{"formula": "Rb₃OI", "sg": "No. 221", "xc": "PET-MAD-S 1.6 (machine-learned potential)", "remark": "without LO-TO splitting", "highest zone-center phonon [cm-1]": 181}
{"formula": "Cd₄HgSeTe₄", "sg": "No. 82", "xc": "Stillinger-Weber (force field)", "remark": "without LO-TO splitting", "highest zone-center phonon [cm-1]": 229}
{"formula": "CuHg2InSe4", "sg": "Cm", "xc": "PBEsol", "remark": "without LO-TO splitting", "highest zone-center phonon [cm-1]": 200}
{"formula": "C54 TiGe2", "sg": "Fddd", "xc": "LDA", "remark": "without LO-TO splitting", "highest zone-center phonon [cm-1]": 322}
{"formula": "La₂AlSi₂", "sg": "No. 71", "xc": "PBEsol", "remark": "without LO-TO splitting", "highest zone-center phonon [cm-1]": 320}
{"formula": "BSi₂As", "sg": "No. 122", "case": "+0.75% biaxial strain in the (001) plane", "xc": "PBEsol", "remark": "without LO-TO splitting", "highest zone-center phonon [cm-1]": 736}
{"formula": "Ta₂Pd", "sg": "No. 139", "xc": "N12", "remark": "without LO-TO splitting", "highest zone-center phonon [cm-1]": 164}
{"formula": "HgCd₃Te₄", "sg": "No. 38", "xc": "LDA+SOC", "remark": "without LO-TO splitting", "highest zone-center phonon [cm-1]": 154}